The (100) face of zirconium titanium nitride (ZrTiN) [Cmmm] (13.9 Å thick film) was studied in r²SCAN+SOC, where its density of states within about 0.2 eV of the Fermi level equals 0.552 states/eV per atom. Within DFT (PBE), a (100)-oriented film of vanadium oxide (VO2) (roughly 9 Å in thickness, outermost O sites occupied by Se) is found to have a density of states within about 0.2 eV of the Fermi level of 0.464 states/eV per atom, a spin polarisation near the Fermi level of 72.25 % and a largest spin moment on one atom of 1.422 μB. Within DFT-LDA, a free-standing 2D crystal of InGaNSb [Cm] (2-layer) is found to have a density of states within about 0.2 eV of the Fermi level of 0.258 states/eV per atom. The (010) face of ordered NbAs0.5P0.5 [Imm2] (5.1 Å thick film) was studied in optB88-vdW, where its density of states within about 0.2 eV of the Fermi level equals 0.964 states/eV per atom.